At the r²SCAN level, hexagonal CeZnGe [P63/mmc] (remark: doubtful) shows a bulk modulus of 73 GPa.
At the DSH level, monoclinic C8H8I4 [P21/c] (+3% uniaxial strain along [010], other dimensions held) shows a computed band gap of 4.63 eV.